First-principles data

NbFe5 in F-43m by r2SCAN -> local magnetic moment on Nb -0.81 μB
CaY2PuN4 in P2/m by r2SCAN -> local magnetic moment on Pu 3.68 μB
Zr4RuBi2 in I4/mcm by r2SCAN -> local magnetic moment on Zr 0.12 μB, local magnetic moment on Ru 0.09 μB
La2YNi in Pnma by r2SCAN -> local magnetic moment on Y 0.03 μB
FeIr4Ga3 in P4/mmm by r2SCAN -> local magnetic moment on Fe 3.39 μB, local magnetic moment on Ir 0.30 μB
ZrNiSiP in P4/nmm by r2SCAN -> local magnetic moment on Ni 0.28 μB
BaRuIn3 in Pm-3m by r2SCAN -> local magnetic moment on Ba 0.07 μB, local magnetic moment on Ru 0.26 μB
RbAmGeS4 in P21 by r2SCAN+rVV10 -> local magnetic moment on Am 5.88 μB
Ni2Rh5 in I4/mmm by r2SCAN -> local magnetic moment on Ni 0.94 μB
C26H24CuN6O6 in P-1 by r2SCAN+rVV10 -> local magnetic moment on Cu 0.64 μB
Co2Ni6Rh in C2/m by r2SCAN -> local magnetic moment on Co 2.05 μB, local magnetic moment on Rh 0.88 μB
ScFeZn4 in F-43m by r2SCAN -> local magnetic moment on Zn 0.00 μB
KCrP4O12 in C2/m by r2SCAN+U -> local magnetic moment on Cr 2.43 μB
MoCrNiIr in Pmmm by r2SCAN -> local magnetic moment on Mo -0.64 μB, local magnetic moment on Cr 1.94 μB, local magnetic moment on Ni -0.25 μB, local magnetic moment on Ir -0.09 μB
Ce2Te4O11 in C2/c by r2SCAN+U -> local magnetic moment on Ce 0.94 μB
Fe6AlGe in P4/mmm by r2SCAN -> local magnetic moment on Al -0.18 μB, local magnetic moment on Ge -0.16 μB